{"compound": "Ba3PtAu2As3", "space_group": "R32", "method": "r2SCAN", "remark": "without LO-TO splitting", "highest zone-center phonon [cm⁻¹]": 200}
{"compound": "GaAl3N4", "space_group": "Amm2, No. 38", "system": "under uniaxial strain of +2% in the [100] direction", "method": "PBEsol", "energy relative to the unstrained cell [meV/atom]": 3.828, "uniaxial stress, positive in tension [GPa]": 5.720}
{"compound": "BaMgS2O8", "space_group": "R-3, No. 148", "system": "(10-10) plane strained biaxially by -1.2%", "method": "PBEsol", "remark": "without LO-TO splitting", "highest zone-center phonon [cm⁻¹]": 1148}
{"compound": "Ba4ZrSnO8", "space_group": "Cmmm, No. 65", "method": "PBEsol", "formation energy [eV per atom]": -2.87}
{"compound": "Hf2TiNbGe2", "space_group": "P-4m2, No. 115", "method": "PET-OMat-S (machine-learned potential)", "bulk modulus [GPa]": 141}
{"compound": "BeCuF4", "space_group": "P2_1/c, No. 14", "method": "r2SCAN", "remark": "doubtful", "hole mass (harmonic mean over directions) [m_e]": 4.827}
{"compound": "BaCu2O2", "space_group": "I4_1/amd, No. 141", "system": "sheared by +6.75% between the [001] and [100] axes", "method": "SevenNet-0+D3(BJ) (machine-learned potential)", "energy relative to the unstrained cell [meV/atom]": 4.698, "shear stress [GPa]": 1.381}
{"compound": "V2Al3", "space_group": "C2/m, No. 12", "method": "r2SCAN+SOC", "volume [Å³ per atom]": 14.3}
{"compound": "Ca4CdTe5", "space_group": "I4/mmm", "method": "PET-OMAD-S (machine-learned potential)", "shear modulus (Hill average) [GPa]": 23.27, "Young's modulus (Hill average) [GPa]": 58.30, "elastic constant C11 [GPa]": 70.05, "elastic constant C12 [GPa]": 33.45, "elastic constant C13 [GPa]": 15.67, "elastic constant C33 [GPa]": 83.65}
{"compound": "Rb2AuCl", "space_group": "Cmcm", "system": "-2.4% uniaxial strain along [010]", "method": "PBEsol", "theoretical band gap [eV]": 0.26}
{"compound": "Ti3Sn2S5Se5", "space_group": "P3m1, No. 156", "system": "at 2 gigapascals", "method": "rVV10", "lowest optical phonon at the zone centre (negative if imaginary) [cm⁻¹]": 18.05}
{"compound": "Cu2ZnZrSe4", "space_group": "I-42m, No. 121", "method": "r2SCAN", "volume [Å³ per atom]": 23.1}